Simulation summary

Calculations on Zr3Ni4Bi2Sb2 [I-42m] with r²SCAN yield an electrons per atom (filled shells, Bi 6p) of 3.6, a band centre from the valence band top (filled shells, Bi 6p) of -3.11 eV, an electrons per atom (filled shells, Sb 5s) of 1.6, a band centre from the valence band top (filled shells, Sb 5s) of -9.59 eV, an electrons per atom (filled shells, Sb 5p) of 3.8 and a band centre from the valence band top (filled shells, Sb 5p) of -2.83 eV.

With r²SCAN, we obtain for Ca6SbO8 [Fm-3m] an electrons per atom (filled shells, Sb 5s) of 1.2, a band centre from the Fermi level (filled shells, Sb 5s) of -9.17 eV, an electrons per atom (filled shells, Sb 5p) of 1.3, a band centre from the Fermi level (filled shells, Sb 5p) of -7.06 eV, an electrons per atom (filled shells, O 2p) of 5.3 and a band centre from the Fermi level (filled shells, O 2p) of -5.02 eV.

Calculations on cubic MnZrF6 [Fm-3m] with r2SCAN+U yield an electrons per atom (filled shells, Mn 3d) of 5.1, a band centre from the valence band top (filled shells, Mn 3d) of -1.31 eV, an electrons per atom (filled shells, Zr 4d) of 1.5, a band centre from the valence band top (filled shells, Zr 4d) of -5.12 eV, an electrons per atom (filled shells, F 2p) of 5.6 and a band centre from the valence band top (filled shells, F 2p) of -4.14 eV.

With r²SCAN, we obtain for SrGaAl [P-6m2] an electrons per atom (filled shells, Ga 4s) of 1.2, a band centre from the Fermi level (filled shells, Ga 4s) of -6.43 eV, an electrons per atom (filled shells, Ga 4p) of 2.8, a band centre from the Fermi level (filled shells, Ga 4p) of -1.86 eV, an electrons per atom (filled shells, Al 3p) of 2.5 and a band centre from the Fermi level (filled shells, Al 3p) of -2.08 eV.

With r²SCAN, we obtain for Tl3NbO4 [Imm2] an electrons per atom (filled shells, O 2p) of 4.8 and a band centre from the valence band top (filled shells, O 2p) of -2.32 eV.

Calculations on IrAsP [P21] with r²SCAN yield an electrons per atom (filled shells, P 3p) of 3.4 and a band centre from the valence band top (filled shells, P 3p) of -4.03 eV.

Calculations on L10-ordered FeAu with r²SCAN yield an electrons per atom (filled shells, Fe 3d) of 6.6, a band centre from the Fermi level (filled shells, Fe 3d) of -3.07 eV, an electrons per atom (filled shells, Au 5d) of 9.7 and a band centre from the Fermi level (filled shells, Au 5d) of -5.22 eV.

Calculations on Y2NiGe [P2_1/m] with r²SCAN yield an electrons per atom (filled shells, Ge 4p) of 3.3 and a band centre from the Fermi level (filled shells, Ge 4p) of -2.39 eV.

Calculations on TiTa4S10 [R3m] with r2SCAN+rVV10 yield an electrons per atom (filled shells, Ti 3d) of 2.6, a band centre from the Fermi level (filled shells, Ti 3d) of -3.13 eV, an electrons per atom (filled shells, Ta 5d) of 3.8, an electrons per atom (filled shells, S 3p) of 4.4 and a band centre from the Fermi level (filled shells, S 3p) of -3.30 eV.

Calculations on PtZr6N4 [Cmcm] with r²SCAN yield an electrons per atom (filled shells, Pt 5d) of 8.8, a band centre from the Fermi level (filled shells, Pt 5d) of -4.24 eV, an electrons per atom (filled shells, Zr 4d) of 2.7, a band centre from the Fermi level (filled shells, Zr 4d) of -3.29 eV, an electrons per atom (filled shells, N 2p) of 4.1 and a band centre from the Fermi level (filled shells, N 2p) of -5.15 eV.

Calculations on LiLuP4O12 [C2/c] with r²SCAN yield an electrons per atom (filled shells, O 2p) of 5.0 and a band centre from the valence band top (filled shells, O 2p) of -2.65 eV.

Calculations on Sc3Bi2As [Fddd] with r2SCAN+rVV10 yield an electrons per atom (filled shells, Sc 3d) of 1.8, a band centre from the Fermi level (filled shells, Sc 3d) of -2.26 eV, an electrons per atom (filled shells, Bi 6s) of 1.7, a band centre from the Fermi level (filled shells, Bi 6s) of -10.97 eV, an electrons per atom (filled shells, Bi 6p) of 3.9 and a band centre from the Fermi level (filled shells, Bi 6p) of -2.46 eV.

Calculations on C28H28Cl6Fe2N4O2S2 [P-1] with r2SCAN+rVV10 yield an electrons per atom (filled shells, Cl 3p) of 5.1 and a band centre from the valence band top (filled shells, Cl 3p) of -4.09 eV.

With r²SCAN, we obtain for La2Pd6BAs [R-3m] an electrons per atom (filled shells, La 5d) of 1.9, a band centre from the Fermi level (filled shells, La 5d) of -2.85 eV, an electrons per atom (filled shells, La 4f) of 0.2, a band centre from the Fermi level (filled shells, La 4f) of -2.51 eV, an electrons per atom (filled shells, Pd 4d) of 9.2 and a band centre from the Fermi level (filled shells, Pd 4d) of -3.32 eV.

Calculations on GaSnTaO6 [P-31c] with r²SCAN yield an electrons per atom (filled shells, Ga 4s) of 0.5, a band centre from the valence band top (filled shells, Ga 4s) of -5.85 eV, an electrons per atom (filled shells, Ga 4p) of 0.7, a band centre from the valence band top (filled shells, Ga 4p) of -3.73 eV, an electrons per atom (filled shells, Sn 5s) of 0.6 and a band centre from the valence band top (filled shells, Sn 5s) of -6.65 eV.

With r²SCAN, we obtain for ZrCoCuAl [F-43m] an electrons per atom (filled shells, Zr 4d) of 3.4, a band centre from the Fermi level (filled shells, Zr 4d) of -2.64 eV, an electrons per atom (filled shells, Co 3d) of 7.8, a band centre from the Fermi level (filled shells, Co 3d) of -2.27 eV, an electrons per atom (filled shells, Cu 3d) of 9.6 and a band centre from the Fermi level (filled shells, Cu 3d) of -3.74 eV.